- amorphous indium gallium oxide with an atomic In:Ga ratio of 1:2, Ga atom (bonded to 4 O; 3.61 Å from the defect) at interstitial H (charge -1; as H on metal; nearest metals Ga at 1.8 Å, In at 2.0 Å, In at 2.1 Å, Ga at 3.0 Å and Ga at 3.6 Å): LAK on r2SCAN geometries (remark: such values missed their lab check; a learned potential made the glass; usually not the lowest form at this charge) ⁷¹Ga quadrupole coupling constant (C_Q) -15.9 MHz
- amorphous indium gallium oxide with an atomic In:Ga ratio of 1:5, Ga atom (bonded to 5 O; 3.84 Å from the defect) at interstitial H (charge -1; as H on metal; nearest metals Ga at 1.6 Å, Ga at 1.9 Å, Ga at 2.6 Å, Ga at 2.9 Å and Ga at 3.0 Å): LAK on r2SCAN geometries (remark: such values missed their lab check; a learned potential made the glass; usually not the lowest form at this charge) ⁷¹Ga quadrupole coupling constant (C_Q) 23.6 MHz
- amorphous gallium zinc oxide with an atomic Ga:Zn ratio of 1:1, Ga atom (bonded to 4 O; 3.78 Å from the defect) at an O vacancy holding one H (charge +1; as H on metal; the missing O was bonded to 2 Ga and 1 Zn; nearest metals Ga at 1.8 Å, Zn at 2.1 Å, Ga at 2.8 Å, Zn at 2.9 Å and Ga at 3.2 Å): LAK on r2SCAN geometries (remark: such values missed their lab check; a learned potential made the glass) ⁷¹Ga quadrupole coupling constant (C_Q) -6.1 MHz
- amorphous indium gallium oxide with an atomic In:Ga ratio of 2:1, Ga atom (with a share of the trapped electrons; neighbours O at 1.82, 1.95 and 2.02 Å; nearest metal Ga at 2.49 Å; 2.31 Å from the defect) at an O vacancy holding one H (charge -1; as H on metal; the missing O was bonded to 2 In and 2 Ga; nearest metals In at 1.9 Å, Ga at 2.1 Å, In at 2.2 Å, Ga at 2.3 Å and Ga at 3.4 Å): r2SCAN (remark: such values missed their lab check; a learned potential made the glass; it may ionize in a larger cell; metals trap two of the electrons, and in HSE06 such forms are almost never as stable as charge +1; includes a lasting rearrangement of the glass; the sign means little, as η is near 1) ⁷¹Ga quadrupole coupling constant (C_Q) 25.6 MHz, electric field gradient asymmetry parameter 0.88
- amorphous Ga2O3, Ga atom (bonded to 4 O; to 5 O without the defect; 3.84 Å from the defect) at an O vacancy (charge 0; the missing O was bonded to 4 Ga; nearest metals Ga at 1.2 Å, Ga at 1.7 Å, Ga at 2.2 Å, Ga at 2.5 Å and Ga at 3.5 Å): LAK on r2SCAN geometries (remark: such values missed their lab check; a learned potential made the glass) ⁷¹Ga quadrupole coupling constant (C_Q) 22.9 MHz
- a-InGaZnO (In:Ga:Zn = 1:3:2), Ga atom (bonded to 5 O; to 4 O without the defect; 3.17 Å from the defect) at an O vacancy (charge +2; the missing O was bonded to 2 Ga and 1 Zn; nearest metals Ga at 1.9 Å, Zn at 2.1 Å, Ga at 2.6 Å, Ga at 3.2 Å and Zn at 3.3 Å): HSE06 on r2SCAN geometries (remark: such values missed their lab check; a learned potential made the glass) ⁷¹Ga quadrupole coupling constant (C_Q) -29.0 MHz
- a-InGaZnO (In:Ga:Zn = 2:3:1), Ga atom (bonded to 5 O and 1 H; to 5 O without the defect; 2.10 Å from the defect) at an O vacancy with one H 3.9 Å away (charge -1; as H on metal; the missing O was bonded to 1 In, 2 Ga and 1 Zn; the metals nearest to the vacant site are Zn at 1.5 Å, Ga at 1.8 Å, Ga at 2.1 Å, Zn at 2.6 Å and In at 3.6 Å): LAK on r2SCAN geometries (remark: such values missed their lab check; a learned potential made the glass; metals trap two of the electrons, and in HSE06 such forms are almost never as stable as charge +1) ⁷¹Ga quadrupole coupling constant (C_Q) 21.2 MHz
- a-InGaZnO (In:Ga:Zn = 2:1:3), Ga atom (bonded to 4 O; 2.61 Å from the defect) at an O vacancy (charge +2; the missing O was bonded to 3 In and 1 Ga; nearest metals In at 2.2 Å, In at 2.3 Å, In at 2.5 Å, Ga at 2.6 Å and Ga at 3.1 Å): r2SCAN (remark: such values missed their lab check; a learned potential made the glass) ⁷¹Ga quadrupole coupling constant (C_Q) -11.9 MHz, electric field gradient asymmetry parameter 0.55
- amorphous indium gallium oxide with an atomic In:Ga ratio of 1:1, Ga atom (neighbours O at 1.84, 1.85 and 1.87 Å; H at 1.65 Å; nearest metal Ga at 2.98 Å; 1.65 Å from the defect) at an O vacancy holding two H (charge 0; as two H on metals; the missing O was bonded to 3 Ga; nearest metals Ga at 1.6 Å, Ga at 2.1 Å, Ga at 2.4 Å, In at 3.3 Å and Ga at 3.4 Å): HSE06 on r2SCAN geometries (remark: such values missed their lab check; a learned potential made the glass; includes a lasting rearrangement of the glass) ⁷¹Ga quadrupole coupling constant (C_Q) -16.0 MHz, electric field gradient asymmetry parameter 0.38
- amorphous InGaZnO4 of low density (5.53 g/cm³), Ga atom (bonded to 4 O; 3.66 Å from the defect) (the higher in coupling of 2 such) at an O vacancy with one H 4.3 Å away (charge +1; as H on metal; the missing O was bonded to 3 Ga and 1 Zn; the metals nearest to the vacant site are Ga at 2.1 Å, Zn at 2.2 Å, Ga at 2.4 Å, Ga at 2.5 Å and Ga at 3.1 Å): LAK on r2SCAN geometries (remark: such values missed their lab check; a learned potential made the glass; the structure isn't a minimum in HSE06) ⁷¹Ga quadrupole coupling constant (C_Q) -17.0 MHz
- a-InGaZnO (In:Ga:Zn = 1:4:1), Ga atom (bonded to 5 O at 1.91 to 2.02 Å), quenched structure 5, no defects: HSE06 on r2SCAN geometries (remark: such values missed their lab check; a learned potential made the glass) ⁷¹Ga quadrupole coupling constant (C_Q) 16.3 MHz
- amorphous gallium zinc oxide with an atomic Ga:Zn ratio of 2:1, Ga atom (bonded to 4 O; to 5 O without the defect; 2.37 Å from the defect) at interstitial H (charge +1; as a hydroxyl; nearest metals Ga at 2.3 Å, Ga at 2.4 Å, Ga at 2.6 Å, Zn at 2.6 Å and Zn at 3.0 Å): r2SCAN (remark: such values missed their lab check; a learned potential made the glass) ⁷¹Ga quadrupole coupling constant (C_Q) 13.7 MHz, electric field gradient asymmetry parameter 0.56
- amorphous gallium zinc oxide with an atomic Ga:Zn ratio of 5:1, Ga atom (bonded to 4 O at 1.79 to 1.95 Å), quenched structure 3, no defects: HSE06 on r2SCAN geometries (remark: such values missed their lab check; a learned potential made the glass) ⁷¹Ga quadrupole coupling constant (C_Q) 24.1 MHz
- amorphous In-Ga-Zn oxide (In:Ga:Zn = 4:1:1), Ga atom (bonded to 4 O at 1.83 to 1.88 Å), defect-free, quenched sample 7: HSE06 on r2SCAN geometries (remark: such values missed their lab check; a learned potential made the glass) ⁷¹Ga quadrupole coupling constant (C_Q) 12.0 MHz
- a-InGaZnO (In:Ga:Zn = 1:3:6), Ga atom (bonded to 4 O; 3.98 Å from the defect) at an O vacancy (charge +2; the missing O was bonded to 2 Ga and 2 Zn; nearest metals Zn at 2.1 Å, Ga at 2.5 Å, Zn at 2.5 Å, Ga at 3.3 Å and Ga at 3.3 Å): HSE06 on r2SCAN geometries (remark: such values missed their lab check; a learned potential made the glass; includes a lasting rearrangement of the glass) ⁷¹Ga quadrupole coupling constant (C_Q) 17.5 MHz
- amorphous gallium zinc oxide with an atomic Ga:Zn ratio of 1:5, Ga atom (bonded to 4 O; to 5 O without the defect; 2.42 Å from the defect) at an O vacancy (charge 0; the missing O was bonded to 1 Ga and 2 Zn; nearest metals Zn at 1.6 Å, Zn at 1.6 Å, Ga at 2.4 Å, Zn at 2.7 Å and Zn at 2.8 Å): LAK on r2SCAN geometries (remark: such values missed their lab check; a learned potential made the glass) ⁷¹Ga quadrupole coupling constant (C_Q) 21.5 MHz
- a-InGaZnO (In:Ga:Zn = 1:2:1), Ga atom (bonded to 4 O; 3.30 Å from the defect) at an O vacancy holding one H (charge -1; as H on metal; the missing O was bonded to 1 In, 1 Ga and 1 Zn; nearest metals In at 1.6 Å, Zn at 1.9 Å, Ga at 2.1 Å, Ga at 3.1 Å and Ga at 3.3 Å): HSE06 on r2SCAN geometries (remark: such values missed their lab check; a learned potential made the glass; it may ionize in a larger cell; metals trap two of the electrons, and in HSE06 such forms are almost never as stable as charge +1; includes a lasting rearrangement of the glass; the sign means little, as η is near 1) ⁷¹Ga quadrupole coupling constant (C_Q) -8.3 MHz
- amorphous Ga-Zn oxide (Ga:Zn = 1:2), Ga atom (bonded to 4 O; 3.17 Å from the defect) at interstitial H (charge -1; as a hydroxyl; nearest metals Zn at 2.4 Å, Zn at 2.5 Å, Ga at 2.6 Å, Zn at 2.7 Å and Ga at 3.2 Å): r2SCAN (remark: such values missed their lab check; a learned potential made the glass; the structure isn't a minimum in HSE06; metals trap two of the electrons, and in HSE06 such forms are almost never as stable as charge +1; includes a lasting rearrangement of the glass) ⁷¹Ga quadrupole coupling constant (C_Q) 9.2 MHz, electric field gradient asymmetry parameter 0.60
- amorphous In-Ga-Zn oxide (In:Ga:Zn = 1:1:2), Ga atom (bonded to 4 O; 1.55 Å from the defect) at an O vacancy (charge 0; the missing O was bonded to 2 In and 1 Ga; nearest metals Ga at 1.5 Å, In at 1.7 Å, In at 2.2 Å, Ga at 3.3 Å and Ga at 3.5 Å): LAK on r2SCAN geometries (remark: such values missed their lab check; a learned potential made the glass) ⁷¹Ga quadrupole coupling constant (C_Q) 6.5 MHz
- a-InGaZnO (In:Ga:Zn = 3:2:1), Ga atom (bonded to 4 O at 1.81 to 1.86 Å), quenched structure 6, no defects: r2SCAN (remark: such values missed their lab check; a learned potential made the glass) ⁷¹Ga quadrupole coupling constant (C_Q) 14.0 MHz, electric field gradient asymmetry parameter 0.82
- amorphous In-Ga-Zn oxide (In:Ga:Zn = 2:1:1), Ga atom (bonded to 4 O; to 5 O without the defect; 2.37 Å from the defect) at an O vacancy (charge +2; the missing O was bonded to 3 In and 1 Ga; nearest metals In at 2.2 Å, In at 2.3 Å, Ga at 2.4 Å, In at 2.5 Å and In at 3.3 Å): HSE06 on r2SCAN geometries (remark: such values missed their lab check; a learned potential made the glass; the sign means little, as η is near 1) ⁷¹Ga quadrupole coupling constant (C_Q) -14.9 MHz